{"formula": "C54 TiSi2", "sg": "Fddd", "case": "dilute Mo solute", "xc": "r2SCAN meta-GGA", "remark": "it replaces Ti", "heat of solution at saturation [eV]": -0.04, "change of volume [Å³ per solute atom]": -2.9}
{"formula": "Ag2GaAlSe4", "sg": "#82", "case": "Si atom occupying an Al lattice site (Si(Al)), defect formation energy minimized over growth conditions", "xc": "r2SCAN+rVV10 with HSE06 band edges", "formation energy with Fermi level at valence band top (charge +1) [eV]": -0.43, "formation energy with Fermi level at valence band top (charge 0) [eV]": 1.43, "formation energy with Fermi level at valence band top (charge -1) [eV]": 3.30}
{"formula": "Ag2Ti2P2S11", "sg": "#62", "case": "(001)-oriented surface, 2 S termination above 2 Ag, from the bulk band edges", "xc": "HSE06 hybrid DFT", "ionization potential [eV]": 6.23}
{"formula": "GaRuO4", "sg": "#14", "xc": "r2SCAN meta-GGA", "net moment [μB per atom]": 0.00}
{"formula": "dolomite-type CaCo(CO3)2", "case": "(0001)-oriented surface, half a plane of Co termination above CO3", "xc": "r2SCAN+U", "outer atoms move out from slab middle (Co) [Å]": -0.34}
{"formula": "Ba2LaTaO6", "sg": "#14", "case": "(010)-oriented surface, O termination above O and Ba2LaTaO2", "xc": "r2SCAN meta-GGA", "outer atoms move out from slab middle (O) [Å]": -0.53}
{"formula": "Al2GeO4F2", "sg": "Pnma", "case": "F on O's site, site 4c at 0.03 0.25 0.28, in the growth that favours it most", "xc": "r2SCAN with HSE06 band edges", "formation energy with Fermi level in mid gap [eV]": 0.89}
{"formula": "monoclinic CsSnCl3", "sg": "P21/c", "case": "(010) surface, ending in half a plane of Cs over SnCl", "xc": "r2SCAN+rVV10", "outer atoms move out from slab middle (Cs) [Å]": -0.29}